Calculated properties

We ran HSE on HfTi4C5 in I4/m (remark: doubtful: it includes the strain energy of another functional's geometry) and found that its formation energy from the elements is -0.99 eV per atom.
When Sc4AlAs3Se3 in Pmm2, no. 25 is calculated with rMS-RPBEl, the formation energy from the elements is -1.04 eV per atom.